| Compound | Space group | Theory | Density of states within about 0.4 eV of the Fermi energy [states/eV per atom] |
|---|---|---|---|
| monoclinic SnSi3 | #6 | r2SCAN+SOC | 0.102 |